Simulation summary

Q: What does LDA give for Sc₆AlSnC₂ (Fm3̄m)?
A: The near-Fermi-level density of states (DOS, window half-width ≈ 0.4 eV) is 0.335 states/eV per atom, the G_VRH is 93.57 GPa, the aggregate Young's modulus Y (VRH) is 220.9 GPa, the frequency of the highest optical mode at Γ in the computed cell is 555.9 cm⁻¹, the VRH Poisson's ratio is 0.180 and the longitudinal sound velocity v_l (polycrystalline) is 7.552 km/s.

Task: estimate the LDA result for Sn₄S₆TeSe (Cm).
Answer: near-Fermi-level density of states (DOS, window half-width ≈ 0.4 eV) 0.126 states/eV per atom and enthalpy of mixing ΔH_mix from the C2/m end members Sn₂S₃Se and Sn₂S₃Te 0.730 meV per atom